Crystal  Symmetry  Case  Theory  Remark  Result
bare (001) face of TiSi$_2$ in the C54 structure (Strukturbericht notation)  -  reaction Hf(NMe2)4 → Hf(NMe2)3* + NMe2* (Hf(NMe2)4 = tetrakis(dimethylamido)hafnium) at a full inhibitor layer of pyridine (bound by pyridine → C5H4N* + H*; 3.8 per nm²), 1.57 nm² cell  optB88-vdW//r2SCAN+rVV10  not checked against measurements; an unconfirmed saddle; the inhibitors move aside, over an unknown barrier; the slab has a lower form  TS energy relative to separated reactants 1.91 eV; activation energy E$_a$ referenced to the adsorbed state 2.84 eV; ΔE‡ shift of the TS level by the inhibitor (inhibited − uninhibited, best site on each) 4.61 eV
monoclinic hafnium oxide  -  complex of N at an interstitial site and F on the O site, charge 0, at a 3-fold site of O, C1 symmetry  r²SCAN  -  length of the defect's N-O bond 1.504 angstrom; mean F–Hf distance (defect F to 3 Hf neighbours) 2.196 angstrom; total spin moment m$_{spin}$ 0 μ_B
amorphous 4:1:1 indium-gallium-zinc oxide  -  O atom (bonded to 3 In and 1 Ga; 2.98 Å from the defect) at an O vacancy (charge +2; the missing O was bonded to 3 In and 1 Ga; nearest metals In at 2.2 Å, In at 2.4 Å, Ga at 2.6 Å, In at 2.8 Å and In at 3.8 Å)  HSE06 on r2SCAN geometries  such values missed their lab check; a learned potential made the glass  ¹⁷O NMR quadrupolar coupling parameter C_Q 2.35 MHz
a-InGaZnO$_4$ functionalized with OH at 6.9 groups/nm²  -  surface Zn atom (bonded to 3 O, and to S of the adsorbate; 3.3 Å below the adsorbate-free surface's top heavy atom) beside reacted H2S (split into SH (on Zn) and H (on O)), coverage 0.86 per nm²  PBEsol ΔSCF on r2SCAN+rVV10 geometries  its lab check passed, but had no case like this; one small patch, and a learned potential made the glass; the surface is metastable, as it has a lower form; its calibration, in a metal, may not carry over; other products may be lower  binding energy E$_b$ of the zinc 2p3/2 level with respect to the vacuum level of the surface without adsorbates (calibrated to one measured line) 1025.84 eV
elementary step CH$_3$C(CH$_3$)NCHC* + * → CH$_3$C(CH$_2$)NCHC* + H* on NiSi$_2$(111) with Si termination  -  -  harmonic transition-state theory on r2SCAN+rVV10//rev-vdW-DF2  the same calculation in rev-vdW-DF2 missed its lab check on barriers  log₁₀ of the forward rate constant k$_f$ (s⁻¹) at 200 °C 7.5; log₁₀ of the forward rate constant k$_f$ (s⁻¹) at 300 °C 8.3; log₁₀ of the forward rate constant k$_f$ (s⁻¹) at 400 °C 8.8; 300 °C reverse rate constant per site at unit coverages, log10(k/s⁻¹) 7.6
Ta$_3$B$_2$  P4/mbm  -  rev-vdW-DF2  not checked against measurements  Δ$_f$H at T = 298 K within the harmonic approximation -0.691 eV/atom
cristobalite-like germanium diselenide  I$\bar{4}$2d  Gd on the Ge site  DD-RSH-CAM  this method missed its lab check  most positive stable charge state 1 e; lowest stable defect charge state -1 e
hydroxylated α-Al2O3(0001), with 15.3 bridging OH per nm², after replacing 0.7 OH per nm² by F  -  1.37 nm² cell  r2SCAN+rVV10  -  vacuum-referenced VBM of the slab's upper half -5.86 eV; CBM of the slab's upper half vs. vacuum -0.58 eV
elementary step CH$_2$CCO* + * → CH$_2$C* + CO* on Rh(111)  -  -  r2SCAN+rVV10//rev-vdW-DF2  the same calculation in rev-vdW-DF2 missed its lab check; the slab's lower magnetic state isn't used  transition-state energy relative to the adsorbed reactant 0.10 eV; TS energy vs. gas-phase reactant -3.34 eV
zinc oxide (ZnO)  -  N at an interstitial site, in the lowest form on its migration path  r²SCAN  a rival form or path lies close; not checked against measurements  trace of the relaxation volume tensor for q = +1, E$_F$ at the VBM 14.7 Å3; relaxation volume in charge state +1 with the Fermi level at the conduction band minimum 16.3 Å3
Ag$_2$ScAl  Fm$\bar{3}$m  -  r2SCAN + Boltzmann transport  this method missed its lab check  carrier mean free path of the electrons at 295 K, as the ρλ product over the electron-phonon resistivity 8.18 nm; current-weighted electron mean free path at 295 K 8.84 nm
amorphous 1:3:2 indium-gallium-zinc oxide  -  O atom (neighbours Ga at 1.89 Å (which has 5 O), Ga at 1.92 Å (3 O), Zn at 1.96 Å (4 O), Zn at 2.25 Å (5 O); 3.26 Å from the defect) at an O vacancy holding one H (charge 0; as H on metal; the missing O was bonded to 2 Ga and 1 Zn; nearest metals Ga at 1.7 Å, Ga at 1.8 Å, Zn at 2.0 Å, Ga at 3.5 Å and Zn at 3.6 Å)  HSE06 on r2SCAN geometries  a learned potential made the glass; this form is never the stable one in HSE06  s-orbital spin population in the atom's PAW sphere 0.005 electrons; spin-up minus spin-down p occupancy of the atom's PAW sphere 0.043 electrons